DFT results

BaSn₂VCl₈ (P1̄) was studied in r2SCAN+U+rVV10 shifted to the HSE06 gap, where its onset of direct absorption at 1 per μm equals 3.48 eV, its calculated onset above band gap equals 0.25 eV, its onset of direct absorption at 10 per μm equals 4.79 eV, its direct absorption at 589 nm equals 0.00 per μm and its efficiency of an ideal solar cell 0.5 μm thick by direct absorption equals 1.5 %.
Within DFT (r2SCAN), HfTiMn₂ (P4/mmm) is found to have a mean spins with what they induce (Mn) of 1.79 μB.
Y₆Te₂Se (C2/m) was studied in r2SCAN+rVV10, where its shear modulus equals 35.1 GPa, its Young's modulus equals 88.7 GPa, its Poisson ratio equals 0.26, its density equals 5.73 g/cm³, its hydrostatic bulk modulus equals 60.9 GPa and its universal anisotropy index equals 1.1.
Be₂(BO₃)(OH)·H₂O (P1) was studied in r2SCAN+rVV10, where its gap slope with pressure equals 59.5 meV/GPa, its calculated gap slope with log volume equals -3.60 eV, its calculated least direct gap slope with log volume equals -4.77 eV and its hydrostatic bulk modulus equals 60.6 GPa.
Within DFT (r2SCAN), TiCo6Si6 (P6/mmm) is found to have a mean Bader basin volume (Ti) of 9.7 Å³, a mean Bader basin volume (Co) of 11.1 Å³ and a mean Bader basin volume (Si) of 12.0 Å³.
Within hybrid DFT (HSE06), Ca₉Ga₁₀Nb₂Si₆O₄₂ (P1) is found to have a calculated band gap of 2.19 eV.
Within DFT (r2SCAN), Pb₃Ga₃SbSi₂O₁₄ (P321) is found to have a hole mass (in the ab plane) of 2.0 m_e and a hole mass (along c) of 1.8 m_e.
Within r2SCAN+U, UPuO₅ (C2/c) is found to have a mean Bader charge (U) of 3.08 e, a mean Bader charge (Pu) of 2.54 e and a mean Bader charge (O) of -1.12 e.
InOsO₄ (P2₁/c) was studied in hybrid DFT (HSE06), where its calculated least direct gap equals 1.73 eV.
Within DFT (r2SCAN), YRh₃Sn₂ (P6mm) (remark: metallic, and in good metals electrons carry most of the heat) is found to have an electronic thermal conductivity by Wiedemann Franz at 300 K (PBEsol) of 74 W/(m K), a bulk over shear modulus of 1.92, a longitudinal sound speed of 5.03 km/s, a transverse sound speed of 2.79 km/s, a mean sound speed of 3.10 km/s, a Debye temperature of 343 K and a minimum lattice thermal conductivity of 0.81 W/(m K).
Within r2SCAN+U, Ac₃Ni₂GaO₉ (P3̄m1) is found to have a formation energy of -2.66 eV/atom.
SrZr₂F₁₁ (Ibam) was studied in DFT (r2SCAN), where its formation energy equals -3.73 eV/atom.
Within DFT (r2SCAN), Zr₆In₂Al (P6̄2m) is found to have a volume of 22.5 Å³/atom.
Within r2SCAN+rVV10, haydeeite (Cu₃Mg(OH)₆Cl₂) is found to have a mean electron effective mass of 4.90 m_e.
Within DFT (r2SCAN), CoIr₂ (Pnma) is found to have a largest spin moment within a sphere of 1.93 μB and a best other order less best altermagnet of -17 meV per magnetic atom.
Within DFT (r2SCAN), Ca₂IrCuAl (Imm2) is found to have a bulk modulus of 73 GPa.
Within r2SCAN+U, In2GaCrO6 (R3) is found to have an energy above hull of 45 meV/atom and a density of 6.76 g/cm³.
Within DFT (r2SCAN), LaCo₂SiC (Cmcm) is found to have a mean Bader charge (La) of 1.60 e, a mean Bader charge (Co) of -0.09 e, a mean Bader charge (Si) of -0.27 e and a mean Bader charge (C) of -1.14 e.
YCuIn (P6̄2m) was studied in DFT (r2SCAN), where its permittivity at 633 nm (ε1) equals 1.8 and its permittivity at 633 nm (ε2) equals 16.
SrSn (Cmcm) was studied in DFT (r2SCAN), where its field gradient Vzz (Sr) equals -1.69 ×10²¹ V/m², its field gradient's asymmetry (Sr) equals 0.22, its quadrupole coupling size (Sr) equals 12.4 MHz, its highest NQR line (Sr) equals 2.06 MHz, its field gradient Vzz (Sn) equals -19.4 ×10²¹ V/m² and its field gradient's asymmetry (Sn) equals 0.53.
Mg₂PtIn (P4/mmm) was studied in DFT (r2SCAN), where its wavelength (dip in reflectance) equals 460 nm and its reflectance (dip in reflectance) equals 65 %.
magnesium hydrogen selenite (P2₁/c) was studied in DFT (r2SCAN), where its electrons per atom (filled shells, H 1s) equals 0.4, its band centre from the valence band top (filled shells, H 1s) equals -6.54 eV, its electrons per atom (filled shells, Se 4p) equals 2.1, its band centre from the valence band top (filled shells, Se 4p) equals -4.50 eV, its electrons per atom (filled shells, O 2p) equals 5.0 and its band centre from the valence band top (filled shells, O 2p) equals -2.66 eV.
Within DFT (r2SCAN), AgPdF₅ (Immm) is found to have a volume of 15.1 Å³/atom.
K3Cu3Ta2Se8 (C2/c) was studied in r2SCAN+rVV10, where its distance to the next valence band equals 0.00 eV.